First-principles data

RPBE//rev-vdW-DF2 predicts that the reaction Ir(EtCp)(cod)* → Ir(EtCp)* + cod* on Ir(111) precovered with 0.6 (EtCp) per nm² (1.61 nm² cell, cod: 1,5-cyclooctadiene) (remark: a lower path, on which other bonds change too, may exist; DFT didn't follow the whole path; the reactant is unbound in this method, so this means little) has an activation barrier from the adsorbed reactant of 1.77 eV.

optB88-vdW//rev-vdW-DF2 gives the reaction Ru(EtCp)(dmpd)* → Ru(CH3C(CH2)CHC(CH2)CH2)(EtCp)* + H* on Ru(10-15) precovered with 5.9 NH per nm² (1.69 nm² cell, dmpd: 2,4-dimethylpentadienyl) (remark: the same calculation in rev-vdW-DF2 missed its lab check on clean surfaces' barriers; the layer rearranges into a higher form than its reference, and a lower one may exist; the barrier may be far too high, as the path may not begin at the reactant's lowest pose; the search may have missed a lower arrangement of the layer) an activation barrier from the adsorbed reactant of 1.46 eV.

optB88-vdW//rev-vdW-DF2 predicts that the splitting of adsorbed Rh(acac)(CO)2 into Rh(CH3C(O)CHC(CH2)O)(CO)2* and H* on Rh(211) with a preadsorbed CH3 density of 5.6 per nm² (1.78 nm² cell, acac: acetylacetonate) (remark: the same calculation in rev-vdW-DF2 missed its lab check on clean surfaces' barriers) has an activation barrier from the adsorbed reactant of 0.62 eV and an energy of the transition state relative to the gas-phase reactant of -1.71 eV.

RPBE//rev-vdW-DF2 predicts that the reaction N2H4* → NH2NH* + H* on Mo(321) precovered with 10.8 F per nm² (1.11 nm² cell) (remark: the layer rearranges into a higher form than its reference, and a lower one may exist) has an activation barrier from the adsorbed reactant of 0.96 eV.